Simulation summary

Within PET-OMat-S (machine-learned potential), GaIn2BP4 (#6) is found to have a formation energy of -0.1 eV atom⁻¹.
ScZr3Ga2 intermetallic (#115) was studied in PBEsol, where its formation energy equals -0.4 eV atom⁻¹.
Within TM, NbNiSn (F-43m) is found to have a formation energy of -0.2 eV atom⁻¹.
SrCd3In6O12Te (#160) was studied in r2SCAN, where its formation energy equals -1.5 eV atom⁻¹.
the tin indium nitride Sn2InN (#160) was studied in r2SCAN, where its formation energy equals 0.3 eV atom⁻¹.
ScHfZnGa (P4mm) was studied in MS0, where its formation energy equals -0.4 eV atom⁻¹.
the sodium potassium fluoride NaKF2 (#166) was studied in PET-MAD-S 1.6 (machine-learned potential), where its formation energy equals -2.9 eV atom⁻¹.
Within optPBE-vdW, Si2TeS3 (#8) is found to have a formation energy of -0.5 eV atom⁻¹.
Within HSE06, the yttrium vanadium oxide YVO4 (#141) (remark: doubtful: it includes the strain energy of another functional's geometry) is found to have a formation energy of -3.2 eV atom⁻¹.
SiGe7 (#121) was studied in WC (remark: doubtful: it includes the strain energy of another functional's geometry), where its formation energy equals 0.0 eV atom⁻¹.
Ga3AlN3P (#156) was studied in RPA@r²SCAN, where its formation energy equals -0.5 eV atom⁻¹.
Within r²SCAN+SOC, Ag4Zn2Ge (Cmmm) (remark: doubtful: it includes the strain energy of another functional's geometry) is found to have a formation energy of 0.1 eV atom⁻¹.
Within OFR2, ZrAgInSn (Pmmm) is found to have a formation energy of -0.3 eV atom⁻¹.
ZnAl2Te4 (I-4) was studied in r2SCAN, where its formation energy equals -0.6 eV atom⁻¹.
Within MACE-MPA-0 (machine-learned potential), YNiGa2Al4 intermetallic (#123) is found to have a formation energy of -0.5 eV atom⁻¹.
Na5H4F (#166) was studied in PBEsol+D3(BJ) (remark: doubtful: it includes the strain energy of another functional's geometry), where its formation energy equals -0.8 eV atom⁻¹.